Compound & Space group & Theory & σ_abs/V for a small spherical nanoparticle in water at λ = 400–700 nm [μm²/μm³] & σ_abs/V for a small spherical nanoparticle in water at λ = 700–1350 nm [μm²/μm³] \\
\hline
monoclinic PtPdMg4 & C2/m & r2SCAN meta-GGA & 24 & 3.6 \\